## MoSeTe, freestanding sheet
GGA-PBE results
remark: doubtful
IP: 4.14 eV

## In$_2$AlAs$_3$ [P3m1]
GGA-PBEsol results
volume: 26.3 Å3/atom

## Cd3SSeTe [Cc]
PBE+D3(BJ) results
E$_f$: -0.51 eV per atom

## ZrHfMo2Si4 [Pmm2]
WC results
density of states within about 0.2 eV of the Fermi energy: 0.599 states/eV per atom

## niobium phosphide [P$\bar{6}$m2], -2.25% biaxial strain in the (10-10) plane
SCAN results
density of states within about 0.2 eV of the Fermi energy: 0.272 states/eV per atom
⟨v$_F$⟩: 3.510 10⁵ m/s
strain energy: 19.18 meV per atom
average in-plane normal stress (+ tensile, − compressive): -8.475 GPa

## FeAlNSb [P3m1]
LDA results
density of states within about 0.2 eV of the Fermi energy: 0.559 states/eV per atom
⟨v$_F$⟩: 5.042 10⁵ m/s

## Ru7Ir3 [P-6m2]
SevenNet-0 (machine-learned potential) results
volume: 14.2 Å3/atom

## Ta2GeSi3 [C2]
SevenNet-0 (machine-learned potential) results
polycrystalline shear modulus in the Voigt-Reuss-Hill approximation: 61.54 GPa
E$_{VRH}$: 163.7 GPa

## Suzuki phase Li$_6$MgF$_8$, -1% biaxial strain in the (110) plane
HSE06@PBE results
calculated energy gap: 10.81 eV

## germanium selenide, freestanding sheet, on the lattice of SnSe
RPBE results
IP: 5.23 eV

## Y$_2$Tl$_5$In [I4/mmm]
MACE-MPA-0 (machine-learned potential) results
polycrystalline shear modulus in the Voigt-Reuss-Hill approximation: 23.02 GPa
E$_{VRH}$: 59.84 GPa
second-order elastic constant C$_{11}$: 85.58 GPa
second-order elastic constant C$_{12}$: 25.52 GPa
second-order elastic constant C$_{13}$: 38.85 GPa
second-order elastic constant C$_{33}$: 70.91 GPa

## TiTaO$_4$ [Cmmm], -0.5% biaxial strain in the (100) plane
GGA-PBEsol results
lattice parameter a: 6.630 Å
unit-cell parameter b: 6.714 Å
lattice parameter c: 2.969 Å
mass density: 7.359 g cm⁻³
mean nearest-neighbor separation: 1.990 Å
smallest first-neighbour distance of titanium: 1.986 Å